First-principles data

crystal & symmetry & case & functional & remark & result \\
\hline
YbRu2Si2 & - & (100) film, about 8 Å thick, with Au for the outermost Ru & HSEsol & - & density of states within about 0.2 eV of the Fermi energy 0.441 states/eV per atom \\
Sr2Pt3Zn6 & - & (10-10) film, about 13 Å thick (on the ordered crystal's own axes), with Ag for the outermost Pt & HSE06 & - & density of states within about 0.2 eV of the Fermi energy 0.353 states/eV per atom \\
LaVNiP2 & I-4m2, no. 119 & (100) facet, 5.7 Å film & r2SCAN+rVV10 & - & density of states within about 0.2 eV of the Fermi energy 0.503 states/eV per atom; spin polarisation of the electronic states near the Fermi level 25.07 %; highest spin moment of any atom 1.974 Bohr magnetons \\
Cs2TlRuF6 & Fm-3m & - & PBEsol & - & density of states within about 0.2 eV of the Fermi energy 0.825 states/eV per atom; spin polarisation of the electronic states near the Fermi level -99.98 %; highest spin moment of any atom 0.690 Bohr magnetons \\
TiNi3Zn2 & P4/mmm, no. 123 & (101) facet, 10.5 Å film & OFR2 & - & density of states within about 0.2 eV of the Fermi energy 0.749 states/eV per atom \\
Ni2AgIn2 & - & (0001) film, about 10 Å thick (on the ordered crystal's own axes), with Al for the outermost In & optPBE-vdW & - & density of states within about 0.2 eV of the Fermi energy 0.589 states/eV per atom \\
ZrTiN & C2/m, no. 12 & - & rMS-RPBEl & - & density of states within about 0.2 eV of the Fermi energy 0.802 states/eV per atom \\
BaNiSn & P213 & (110) surface, 9.7 Å film & HSE06 & - & density of states within about 0.2 eV of the Fermi energy 0.309 states/eV per atom \\
Ru3Pt2Ni & Cm & (010) surface, 8.1 Å film & PBEsol & - & density of states within about 0.2 eV of the Fermi energy 1.481 states/eV per atom; spin polarisation of the electronic states near the Fermi level -3.20 %; highest spin moment of any atom 0.866 Bohr magnetons \\
BaIr2BAs & I4mm, no. 107 & (100) facet, 6.0 Å film & PBEsol & doubtful & density of states within about 0.2 eV of the Fermi energy 0.480 states/eV per atom \\
Zr5Ru4Cu & P4/mmm, no. 123 & (101) facet, 12.6 Å film & BEEF-vdW & - & density of states within about 0.2 eV of the Fermi energy 0.668 states/eV per atom \\
Zr6VGa2 & - & (10-10) film, about 13 Å thick (on the ordered crystal's own axes), with Al for the outermost Ga & HISS & - & density of states within about 0.2 eV of the Fermi energy 0.549 states/eV per atom; spin polarisation of the electronic states near the Fermi level -28.78 %; highest spin moment of any atom 2.003 Bohr magnetons \\
BaCd & Pm-3m, no. 221 & (110) facet, 14.7 Å film & r2SCAN & - & density of states within about 0.2 eV of the Fermi energy 0.837 states/eV per atom \\
HfCuSiAs & P4/nmm & (100) surface, 5.4 Å film & HSE06 & - & density of states within about 0.2 eV of the Fermi energy 0.475 states/eV per atom \\
MnFe2Pt & I4/mmm, no. 139 & (100) facet, 3.6 Å film & PBEsol & not the ground state & density of states within about 0.2 eV of the Fermi energy 1.036 states/eV per atom; spin polarisation of the electronic states near the Fermi level -45.20 %; highest spin moment of any atom 3.923 Bohr magnetons \\
NpOS & P4/nmm, no. 129 & (100) facet, 9.4 Å film & PBEsol & doubtful & density of states within about 0.2 eV of the Fermi energy 1.967 states/eV per atom; spin polarisation of the electronic states near the Fermi level 100 % \\
Y2CuAl3 & Cm, no. 8 & - & r2SCAN+SOC & - & density of states within about 0.2 eV of the Fermi energy 0.603 states/eV per atom \\
LaAg4Al2 & - & (100) film, about 10 Å thick (on the ordered crystal's own axes), with Li for the outermost Ag & HSE06 & - & density of states within about 0.2 eV of the Fermi energy 0.438 states/eV per atom \\
Mg8La & - & (110) film, about 14 Å thick ({100} on the underlying cubic axes) & HSE06 & - & density of states within about 0.2 eV of the Fermi energy 0.518 states/eV per atom \\
AuAg4Al & Cmmm & - & LDA & - & density of states within about 0.2 eV of the Fermi energy 0.277 states/eV per atom \\
MgY3Ir2 & P4/mmm, no. 123 & - & HSE06 & - & density of states within about 0.2 eV of the Fermi energy 0.477 states/eV per atom \\
Au2Zn2In & P4/mbm, no. 127 & (100) facet, 3.9 Å film & SG4 & - & density of states within about 0.2 eV of the Fermi energy 0.351 states/eV per atom \\
Cr2PdTe6 & P-31m, no. 162 & sheet, 1 layer & r2SCAN+rVV10 & - & density of states within about 0.2 eV of the Fermi energy 0.290 states/eV per atom; spin polarisation of the electronic states near the Fermi level 29.00 %; highest spin moment of any atom 3.059 Bohr magnetons \\
Ni7Cu2 & P-31m, no. 162 & (11-20) facet, 4.3 Å film & PBEsol & - & density of states within about 0.2 eV of the Fermi energy 1.697 states/eV per atom; spin polarisation of the electronic states near the Fermi level -77.86 %; highest spin moment of any atom 0.720 Bohr magnetons \\